[PET-OMat-S (machine-learned potential)] Cl2Ga(0 0 1) surface in No. 52, t_film = 14.2 Å: E_surf = 0.01 J m-2
[BLYP] Cu in Fm-3m, (001) surface, 14.3 Å film (remark: doubtful: it includes the strain energy of another functional's geometry): E_surf = 0.87 J m-2; vs observed: Cu (Fm-3m): mean surface energy 1.725 J/m²
[DFT-PBE] Ga3Sn(0 1 0) surface in No. 8, t_film = 10.5 Å: E_surf = 0.28 J m-2
[DFT (r2SCAN)] AsIn3P2(1 0 0) surface in No. 139, t_film = 5.9 Å: E_surf = 0.79 J m-2
[DFT-PBE] CoSiV(0 1 0) surface in No. 62, t_film = 5.3 Å: E_surf = 2.92 J m-2
[MACE-MPA-0 (machine-learned potential)] Ni2P2Th(1 0 0) surface in No. 129, t_film = 8.1 Å: E_surf = 1.16 J m-2
[MACE-MPA-0 (machine-learned potential)] AgAl5(1 0 0) surface in No. 12, t_film = 14.0 Å: E_surf = 0.70 J m-2
[DFT (LDA)] hcp Li in P63/mmc, (0001) surface, 15.0 Å film (remark: doubtful: it includes the strain energy of another functional's geometry): E_surf = 0.53 J m-2
[DFT (r2SCAN)] galena (PbS), (1 1 0) surface plane, t_film = 4.3 Å (remark: doubtful: it includes the strain energy of another functional's geometry): E_surf = 0.24 J m-2
[LDA (VWN)] ε-HfH2 in I4/mmm, (100) surface, 5.2 Å film (remark: doubtful: it includes the strain energy of another functional's geometry): E_surf = 2.22 J m-2
[DFT-PBE] NbO4Y(1 0 0) surface in No. 4, t_film = 10.2 Å (remark: doubtful: it includes the strain energy of another functional's geometry): E_surf = 0.91 J m-2
[r²SCAN+D3(BJ)-ATM] AlAs5GaIn3(0 1 0) surface in No. 8, t_film = 6.3 Å (remark: doubtful: it includes the strain energy of another functional's geometry): E_surf = 0.79 J m-2
[DFT-PBEsol] CSi5(1 0 0) surface in No. 44, t_film = 7.1 Å: E_surf = 1.41 J m-2
[DFT-PBEsol] CdHf4Pt(1 0 0) surface in No. 12, t_film = 11.5 Å (remark: doubtful: it includes the strain energy of another functional's geometry): E_surf = 2.67 J m-2
[DFT-PBEsol] B1 AlN(1 1 0) surface, t_film = 5.7 Å: E_surf = 3.25 J m-2
[PET-OMat-S (machine-learned potential)] CuPt-ordered GaInSb2(11-20) surface, t_film = 8.9 Å: E_surf = 0.36 J m-2